Simulation summary

zero-bias junction of FE HfO<sub>2</sub>(001) (Pca2_1) with Ti-terminated TiB<sub>2</sub>(0001) on both sides, 8 cation planes thick, AlB2-type TiB2 strained to fit the film, abrupt single-domain model, polarization counted from cubic fluorite by PBEsol on r2SCAN+rVV10 geometries (remark: not checked against measurements) → through-thickness electric field in the film (positive along P, negative against it) -1.9 MV/cm
zero-bias junction of FE Hf<sub>0.5</sub>Zr<sub>0.5</sub>O<sub>2</sub>(001) (Pca2_1) with O-terminated RuO<sub>2</sub>(100) on both sides, 8 cation planes thick, ordered alloy, rutile RuO2 strained to fit the film, abrupt single-domain model, polarization counted from cubic fluorite, with 1 O removed for each outermost cation at its top interface, polarized away from the top interface by RPBE on r2SCAN+rVV10 geometries (remark: not checked against measurements; an electrode reconstructed; sensitive to spin) → through-thickness electric field in the film (positive along P, negative against it) -2.2 MV/cm
a shorted capacitor of polar (Pca21) Hf0.5Zr0.5O2 (111) between Ru(0001) electrodes, 6 cation planes thick, ordered alloy, hcp Ru strained to fit the film, abrupt single-domain model, polarization counted from cubic fluorite, with Nb in place of the metal of the electrode's first plane at its top interface, polarized toward the top interface by TASK on r2SCAN+rVV10 geometries (remark: not checked against measurements; the film became distorted at an interface) → through-thickness electric field in the film (positive along P, negative against it) -4.3 MV/cm
a shorted capacitor of tetragonal (P4mm) PbTiO3 (001) on SrO-ended SrRuO3(001) and under SrO-ended SrMoO3(001), 17 cation planes thick, ending in TiO2, cubic perovskite SrRuO3 and cubic perovskite SrMoO3 strained to fit the film, abrupt single-domain model, polarized away from the top interface by TASK on r2SCAN+rVV10 geometries (remark: not checked against measurements; carriers spilled into the film in r2SCAN+rVV10, so barriers and fields reflect a pinned band edge, not the interface) → through-thickness electric field in the film (positive along P, negative against it) -4.4 MV/cm